Calculated properties

Formula; Space group; System; Theory; Remark; Result
Si–O bond cleavage by H3PO4 in the low-k organosilicate cluster model Si(OSiH3)(CH3)2-OSiH3 in aqueous solution; -; 3 additional explicit water molecules, 1 M etchant, direct pathway without adduct formation; PBE0-D3(BJ)/SMD//B3LYP-D4; this method missed its lab check; "Gibbs energy of the reactant complex relative to the separated reactants (25 °C) 25.7 kJ/mol; Gibbs energy of the transition state relative to the separated reactants (Si-O forms, Si-O breaks and 4 H transfers, 25 °C) 94.3 kJ/mol; Gibbs energy of the product complex relative to the separated reactants (25 °C) 13.4 kJ/mol"
wurtzite GaN; P63mc; Li on Ga's site next to Sn on Ga's site, charge 0, C1 symmetry; PBEsol at r2SCAN's lattice; -; mean distance from Li to 3 N neighbours (for the defect's Li) 2.004 Å
bare Ir(111); -; "C atom (in C6H18HfN3; bonded to 3 H and N; C-N 1.47 Å; one of 5 alike) of the adsorbed product of the step Hf(NMe2)4 → Hf(NMe2)3* + NMe2*, coverage 0.98 per nm²"; r2SCAN+rVV10; the product may have lower forms; "bond length C-H 1.10 Å; height above the adsorbate-free surface's top heavy atom 2.9 Å"
(Al, Sb) co-doped anatase TiO2 (1 Al_Ti + 1 Sb_Ti in 16 f.u.); -; most stable arrangement identified, unstressed, Pmm2 (No. 25), ideal anatase frame with a ≤ b; DFT-LDA; the same calculation in r2SCAN+rVV10 missed its lab check; "soft-mode frequency along a 256 cm-1; soft-mode frequency along b 213 cm-1; soft-mode frequency along c 328 cm-1; soft-mode share of the ionic permittivity along a 0.51; soft-mode share of the ionic permittivity along b 0.13; soft-mode share of the ionic permittivity along c 0.11"
gaseous V(NEtMe)⁻; -; quartet, anion of: (ethylmethylamido)vanadium; ωB97X-D3(BJ); -; "Hirshfeld charge on the V atom -0.58 e; Hirshfeld charge on the ethylmethylamido ligand -0.42 e; Hirshfeld spin population on the V atom 2.97; Hirshfeld spin population on the ethylmethylamido ligand 0.03"
amorphous In-Ga-Zn-O (In:Ga:Zn = 2:1:1); -; O atom (neighbours Ga at 1.94 Å (which has 4 O), Zn at 2.06 Å (5 O), In at 2.07 Å (6 O), In at 2.23 Å (5 O)), melt-quench model no. 4, without defects; HSE06 ΔSCF on r2SCAN geometries; "not checked against measurements; a learned potential made the glass"; core-level O 1s binding-energy shift (relative to its element's mean in the defect-free film) 0.14 eV
hydroxylated (0001) surface of wurtzite ZnO with 5.6 bridging OH groups per nm²; -; "Cl atom (bonded to Mo, and to Zn of the surface; Cl-Mo 2.69 Å, Cl-surface Zn 2.34 Å) of intact adsorbed MoO2Cl2, surface coverage 0.92 nm⁻²"; r2SCAN on r2SCAN+rVV10 geometries; "the slab has an unscreened polarization field; partly dissociated, with a bond stretched by over 18%; a bond of the surface opens"; "Bader charge of Cl (ground state) -0.65 e; Bader charge of Cl (with the core hole, counting its charge) 0.03 e; adsorbate's gain of Bader electrons with the core hole (which overstates the charge transfer) 0.22"
cubic BAs; F-43m; Fe on B's site, charge +1, no free-carrier scattering, 1e20 defects/cm³; r2SCAN + T-matrix and Boltzmann transport; this method missed its lab check on dopants that give free carriers; "mean phonon-defect scattering rate (1.5 THz) 0.29 ns⁻¹; mean phonon-defect scattering rate (2 THz) 1.1 ns⁻¹; mean phonon-defect scattering rate (3 THz) 14 ns⁻¹; mean phonon-defect scattering rate (4 THz) 130 ns⁻¹; mean phonon-defect scattering rate (6 THz) 58 ns⁻¹; mean phonon-defect scattering rate (8 THz) 30 ns⁻¹"